Crystal; Space group; Case; Theory; Remark; Result
excess carbon atom in a-TaC; -; in one cell, at the highest saddle of the easiest endless path, with nearby atoms Ta 2.03, Ta 2.04, Ta 2.05, C 2.06, Ta 2.15 Å away, without zero-point energy; PBEsol on rescaled r²SCAN geometries; "not checked against measurements; exchange with the host's own atoms wasn't searched, and may be easier; for H in metallic glasses such barriers are mostly above the measured ones; a learned potential made the glass"; "permeation activation energy per atom relative to diamond 2.78 eV; diffusion activation energy ED 2.89 eV"
Ba/Nb-codoped ZrO2 in the antipolar Pbca phase, 3.12 cation% Ba and 6.25 cation% Nb; -; stress-free, one quasi-random Zr29Nb2BaO64 cell; HSE06 on r²SCAN+rVV10 geometries; not checked against measurements; energy above the polar orthorhombic phase (Pca2_1) -7.9 meV per formula unit
hydroxyl-covered (0001) face of hexagonal La2O3 with an areal density of 10.0 OH nm⁻²; -; "reaction O-H* + O-La(iPrCp)2* → (O)2La(iPrCp)* + iPrCpH (later ligand exchange; following O-H* + La(iPrCp)3 → O-La(iPrCp)2* + iPrCpH; the grafted La is bonded to one O and two OH of the surface), 1.20 nm² cell"; r²SCAN+rVV10; -; "zero-point correction to the activation barrier -0.07 eV; ZPE contribution to the reaction energy, taken to the separated products 0.02 eV"
Ga-Zn-O in the amorphous phase (Ga:Zn at. ratio 5:1); -; "H atom (of a hydroxyl; nearest O at 0.988 and 2.84 Å; its O has Ga at 1.87 Å (which has 4 O), Ga at 1.91 Å (4 O); H at 1.53 Å) at two interstitial H from a split H2 (charge 0; as one H on metal and a hydroxyl; the metals nearest to either H are Ga at 1.6 Å, Ga at 2.4 Å, Ga at 2.5 Å, Zn at 2.8 Å and Ga at 3.0 Å)"; r2SCAN; "such values missed their lab check, which had only other elements; a learned potential made the glass"; "electric quadrupole coupling constant C_Q of the ²H nucleus 0.234 MHz; asymmetry ηQ of the quadrupole coupling tensor 0.12"
HfO2 on Si(001); -; "Si dangling bond (backed by two Si and one O) with P in place of the Si (charge -2; 0.4 Å into the Si from the interface; nearest its centre are P at 0.0 Å, Si at 2.2 Å and Si at 2.2 Å) in a stack"; PBEsol on HSE06 geometries; "atoms' shifts narrowly missed their lab check; one small model of the interface; includes a wider rearrangement of the stack"; "defect-induced Si 2p BE shift in the initial-state approximation (one atom, 3.9 Å from the defect center) -0.28 eV; defect-induced Hf 4f BE shift in the initial-state approximation (one atom, 4.0 Å from the defect center) -0.13 eV; defect-induced Si 2p BE shift in the initial-state approximation (one atom, 4.0 Å from the defect center) -0.24 eV"
4H-SiC; P63mc; gallium–magnesium defect pair (Ga_{Si}–Mg_{Si}), in its lowest form at each charge; r2SCAN; "the pair may not be bound; not checked against measurements"; "relaxation volume in charge state -2 with the Fermi level at the valence band maximum 12.2 Å^3; relaxation volume in charge state -2 with the Fermi level at the conduction band minimum 11.5 Å^3; biaxial strain coefficient of the formation energy ((001) plane, tensile strain positive) in charge state -2, Fermi energy at the valence-band maximum -321 meV/%; lowest slope of formation energy vs. tensile strain among defect orientations, uniaxial stress along [100], charge -2, Fermi level at the valence band maximum -133 meV/%; maximum strain derivative of the defect formation energy over orientations, uniaxial tension along [100], charge state -2, Fermi level at the VBM -126 meV/%"
aqueous cleavage of the Si-O bond of Si(SiH3)3-OH (a cluster model of silicon) by F⁻; -; 3 further explicit waters, etchant at 1 mol/L, associative path; LC-ωPBE-D3(BJ)/SMD//B3LYP-D4; "this method missed its lab check; the change with temperature is unreliable; rough, as its top isn't a saddle"; log10 k (Eyring, per bond, k in s⁻¹, 80 °C, 1 M etchant) -2.3
ZrHfO4; Pc; silicon–silicon defect pair (Si_{Hf}–Si_{Hf}), polar orthorhombic phase, Hf and Zr in alternate (001) planes, charge +1, spin 1/2, about C1 symmetry, nucleus: O with 1 Si at 1.75 Å and 2 Zr at 2.18 to 2.32 Å, 2.21 Å from the atom with the most spin; r²SCAN on HSE06 geometries; "a lower, rearranged state exists; in a test radical the isotropic part was over 25% off the all-electron value"; "¹⁷O Fermi contact term -55.5 MHz; anisotropic part b of the ¹⁷O hyperfine interaction (A∥ = a_iso + 2b) -43.6 MHz"
W_Si at the coincidence-site interface between C54 TiSi2(001) and bcc-Ta(110); -; one solute atom per 1.18 nm², matched at 6:15 surface cells, rotated by 10.7°, Ta strained by 1.6% and 0.2%, with a the shortest axis and c the longest; r2SCAN; "this method missed its lab check; an idealized interface, with no sites tried inside the Ta; the conductor would break within itself first"; "Rice-Wang change in work of separation per solute atom, solute on the TiSi2 fracture surface (negative if embrittling) 0.23 eV; solute-induced change in the work of separation per unit area, with the solute left on the TiSi2 fracture surface 0.03 J/m²"
bare Ru(0001) surface; -; ordered monolayer of the thiol C6H6S (R-SH → RS* + ½ H2, R = phenyl); BEEF-vdW on rev-vdW-DF2 geometries; "not checked against measurements; a small difference, which magnifies errors; at one density or more, a ring has leant over, and binds through its carbons"; "differential reaction energy per molecule from 3.17 to 3.97 molecules/nm² (negative = favorable) -2.2 eV; differential reaction energy per molecule from 3.97 to 4.54 molecules/nm² (negative = favorable) -2.8 eV"
bare Ge(100) p(2×2) surface with tilted dimers; -; "C atom (bonded to 3 H and Al; one of 2 alike) of intact adsorbed AlMe2(OiPr), coverage 0.78 per nm²"; r²SCAN on r²SCAN+rVV10 geometries; -; "atoms-in-molecules (AIM) charge on C in the ground state -0.69 e; Bader charge of C with the core hole (hole charge included) -1.37 e; adsorbate Bader electron gain in the core-hole state (overstates charge transfer) 0.17"
amorphous Ta2O5 with 4.7 OH per nm²; -; "N atom (in C5H16NSi, which has no bond to the surface; bonded to H, 2 C and Si; donating an H bond to O) of reacted SiMe3(NMe2) (turned into C5H16NSi (with H from the slab, with no bond to the surface)), coverage 0.79 per nm²"; r²SCAN+rVV10; "one small patch, and a learned potential made the glass; the surface is metastable, as it has a lower form; other products may be lower"; "interatomic distance between bonded N and H atoms 1.08 angstrom; smallest bonded N–C distance 1.48 angstrom; d_max(N–C) 1.49 angstrom; interatomic distance between bonded N and Si atoms 1.85 angstrom; r(H···O) as hydrogen-bond donor 1.53 angstrom; Δz above the uppermost heavy atom of the adsorbate-free surface 0.5 angstrom"
beta-Si3N4; P63/m; Tc on Si's site, net spin 2 μB at charge -5 and 1 μB at charge -6; r2SCAN; "an unsure charge correction; such energies were too low in their lab check"; "vertical electron photoionization energy of the defect in charge state -6 0.82 eV; Eem^vert (h⁺ capture, initial q = -6) 4.17 eV"
cubic diamond (C); -; substitutional lithium, charge -1, spin 1, about Cs symmetry, nucleus: C with 4 C at 1.53 to 1.55 Å, 2.38 Å from the atom with the most spin, mean of 2 alike; HSE06; -; "principal ¹³C hyperfine coupling constant of smallest magnitude 11.0 MHz; A(¹³C) principal value (second largest in magnitude) 11.2 MHz; principal ¹³C hyperfine coupling constant of largest magnitude 18.0 MHz; core contribution to A_iso(¹³C) -2.17 MHz"
rutile GeO2 (P42/mnm) with Ta at 2.08% of the Ge positions and a dopant density of 7.5 × 10²⁰ /cm³; -; periodic array of neutral dopants, at the undoped r2SCAN lattice, no spin-orbit coupling; LAK on r²SCAN geometries; "not checked against measurements; dopant states pin the Fermi level, so the carrier count is an estimate"; "centre energy of the second-lowest majority-spin Ta d band in the conduction band relative to Ev 4.86 eV; bottom of the second-lowest majority-spin Ta d level in the conduction band above the valence band edge 4.81 eV; top of the second-lowest spin-majority Ta d sub-band lying in the conduction band relative to the valence band maximum 4.91 eV; occupation of the second-lowest majority-spin Ta d level in the CB 0.0 %; Ta projection of the second-lowest majority-spin Ta d-like band in the CB 61 %"
Ga-Zn-O in the amorphous phase (Ga:Zn at. ratio 2:1); -; "H atom (neighbours Ga at 1.61 Å (which has 3 O), Ga at 1.95 Å (4 O); nearest O at 2.58 and 2.63 Å) at an O vacancy holding one H (charge +1; as H on metal; the missing O was bonded to 3 Ga; nearest metals Ga at 1.7 Å, Ga at 2.1 Å, Ga at 3.0 Å, Ga at 3.0 Å and Zn at 3.1 Å)"; r2SCAN; "such values missed their lab check, which had only other elements; a learned potential made the glass"; "electric quadrupole coupling constant C_Q of the ²H nucleus 0.065 MHz; asymmetry ηQ of the quadrupole coupling tensor 0.29"
amorphous InGaZnO4 surface with 6.9 OH groups per nm²; -; band of the rock of CH3 bonded to Al (2 modes per cell) at the reacting site after the step O-H* + O-AlMe2* → (O)2AlMe* + CH4 (earlier: AlMe3 monomer binds at O-H and loses Me as CH4), 1.2 nm² cell; r²SCAN+rVV10; "such values missed their lab check in r2SCAN+rVV10; one small patch, and a learned potential made the glass; noisy force constants; the product may have lower forms"; "harmonic vibrational frequency of the band's lowest mode 676 cm^-1; highest harmonic frequency in the band 683 cm^-1"
amorphous Al2O3 with 7.2 OH per nm²; -; Ta atom (bonded to 4 N, and to O of the surface) of intact adsorbed Ta(NtBu)(NEt2)3, coverage 0.45 per nm²; PBEsol ΔSCF on r²SCAN+rVV10 geometries; "its lab check passed, but had no case like this; one small patch, and a learned potential made the glass; the surface is metastable, as it has a lower form; its calibration, in a metal, may not carry over; at best metastable, as a reacted form is lower; less sure for a transition metal in a compound"; Ta 4f7/2 BE (vs. E_vac of the adsorbate-free surface, one-point calibration to experiment) 28.30 eV
gaseous HfBr4; -; name: hafnium tetrabromide; G0W0@ωB97X-D3(BJ)//ωB97X-D3(BJ); not checked against measurements; "ionization energy of occupied level 1, counted from the highest, degenerate levels grouped 11.0 eV; ionization energy of occupied level 2, counted from the highest, degenerate levels grouped 11.8 eV; ionization energy of occupied level 3, counted from the highest, degenerate levels grouped 12.1 eV; ionization energy of occupied level 4, counted from the highest, degenerate levels grouped 12.5 eV; ionization energy of occupied level 5, counted from the highest, degenerate levels grouped 13.5 eV; ionization energy of occupied level 6, counted from the highest, degenerate levels grouped 23.9 eV"
CH3CH2OH* → CH3CHOH* + H* on Cp-precovered Mo(110) (2.3 Cp/nm²); -; 1.75 nm² cell; RPBE//rev-vdW-DF2; -; activation barrier for the back reaction starting from separately adsorbed products 1.13 eV
Ga2O3 (amorphous); -; "O atom (bonded to 3 Ga; 2.72 Å from the defect) at an O vacancy holding one H (charge -1; as H on metal; the missing O was bonded to 3 Ga; nearest metals Ga at 1.7 Å, Ga at 1.9 Å, Ga at 2.1 Å, Ga at 3.1 Å and Ga at 3.3 Å)"; LAK on r²SCAN geometries; "such values missed their lab check; a learned potential made the glass; metals trap two of the electrons; includes a lasting rearrangement of the glass"; ¹⁷O quadrupolar coupling constant C_Q 5.25 MHz
amorphous-phase AlF3; -; reaction Al* + TMEDA(g) → Al(TMEDA)* (TMEDA = tetramethylethylenediamine) at a top Al atom (originally bonded to 5 F), 1.39 nm² cell; r²SCAN+rVV10; "not checked against measurements; a state may be metastable; one site of one small amorphous model"; ligand uptake energy (negative = exothermic) -2.11 eV
In-Zn-O in the amorphous phase (In:Zn at. ratio 1:1); -; "O atom (bonded to 3 In; 3.63 Å from the defect) at an O vacancy (charge +2; the missing O was bonded to 3 In and 1 Zn; nearest metals Zn at 1.8 Å, In at 2.5 Å, In at 2.7 Å, In at 2.7 Å and Zn at 3.0 Å)"; r2SCAN; "such values missed their lab check; a learned potential made the glass; includes a lasting rearrangement of the glass"; "¹⁷O quadrupolar coupling constant C_Q 5.87 MHz; asymmetry ηQ of the quadrupole coupling tensor 0.19"
exit-channel complex of the gas-phase ZrCl4 + Ga(CH3)3 → Zr(CH3)Cl3 + Ga(CH3)2Cl ligand exchange; -; singlet; ωB97X-D3(BJ); -; "Ga-Cl bond distance (bond that forms during the reaction) 2.36 angstrom; MBO of the Ga–Cl bond that forms in the reaction 0.51"
a single Pb adatom on Rh(100); -; -; r²SCAN+rVV10; the program warned about an electronic state; "shortest distance to an Rh atom at the transition state of the lowest-barrier hop 2.65 angstrom; perpendicular height at the transition state for the most favourable hop, referenced to the clean surface's highest atom 2.26 angstrom; Bader charge at the saddle point for the most favorable hop 0.53 e; absolute Hirshfeld spin moment of the adatom at the saddle point of the easiest hop 0.00 μB"
aqueous cleavage of the Si-O bond of SiF-O at a corner of the prism Si6O9, on the edge between its two triangles, whose other corners bear H (a cluster model of SiO2) by HF2⁻; -; 3 further explicit waters, etchant at 1 mol/L, associative path; PBE0-D3(BJ)/SMD//B3LYP-D4; this method missed its lab check; "effective activation Gibbs energy at 25 °C (maximum rise above the lowest preceding minimum, reactants included) 45.6 kJ/mol; log10 k (Eyring, per bond, k in s⁻¹, 25 °C, 1 M etchant) 4.8"
W on the Sc site at the coincidence interface between Al3Sc(111) and N-terminated TaN(0001) in the WC structure; -; one solute atom per 0.87 nm², matched at 1:4 surface cells, rotated by 0°, TaN strained by -1.6% and -1.6%; PBEsol; "not checked against measurements; an idealized interface, with no sites tried inside the TaN"; min E_seg vs. substitutional solute in bulk Al3Sc (E_seg < 0: segregation favored) -0.42 eV
wurtzite GaN; -; calcium–magnesium defect pair (Ca_{Ga}–Mg_{Ga}), charge -1, spin 1/2, about Cs symmetry, nucleus: Ca with 4 N at 2.21 to 2.26 Å, part of the defect, 2.23 Å from the atom with the most spin; r²SCAN on HSE06 geometries; -; "calcium-43 NQCC -2.64 MHz; net unpaired spin inside the atomic Voronoi polyhedron 0.044 electrons"
HfN; Fm-3m; Cl trapped at a vacancy of N, Cl next to 6 Hf and 12 N; r²SCAN+rVV10 on rescaled r²SCAN geometries; "not checked against measurements; the small cell strains the interstitial, raising its energy"; "ZPE-uncorrected E_bind(Cl_i–vacancy) with attraction taken as positive 5.38 eV; zero-point-corrected vacancy binding energy E_bind of interstitial Cl (ZPE from r2SCAN, positive when binding is favorable) 5.38 eV"
anatase TiO2; I41/amd; sulfur in an interstitial position, in the lowest form on its migration path; HSE06; not checked against measurements; "relaxation volume in charge state +2 with the Fermi level at the valence band maximum 12.9 Å^3; relaxation volume in charge state +2 with the Fermi level at the conduction band minimum 12.5 Å^3"
reaction Cu(acac)2* → Cu(CH3C(O)CHC(CH2)O)(acac)* + H* on Al-terminated θ-CuAl2(001) precovered with 2.7 CH3CH(CH2)CH3 per nm²; -; 1.83 nm² cell, acac: acetylacetonate; RPBE//rev-vdW-DF2; "the surface itself rearranges; the layer rearranges into a higher form than its reference, and a lower one may exist; it may split as it lands; the search may have missed a lower arrangement of the layer"; forward activation barrier from the adsorbed reactant 1.32 eV
bare Co(0001) surface; -; ordered monolayer of the thiol C12H10S (R-SH → RS* + ½ H2, R = biphenyl-4-yl); rev-vdW-DF2; "not checked against measurements; a small difference, which magnifies errors"; "differential reaction energy per molecule from 3.17 to 3.81 molecules/nm² (negative = favorable) -2.0 eV; differential reaction energy per molecule from 3.81 to 4.76 molecules/nm² (negative = favorable) -2.2 eV"